r2SCAN+rVV10 gives Rh_6 on clean α-MoO<sub>3</sub>(010) (most favorable lying-down configuration) a shortest Rh-Rh distance within the cluster of 2.43 Å, a shortest distance to a surface O atom of 1.98 Å, a net Bader charge on the cluster of 2.10 e, a net Hirshfeld spin moment on the cluster of 0.0 μB and an adhesion energy against the free cluster frozen in this shape (positive if bound) of 9.30 eV.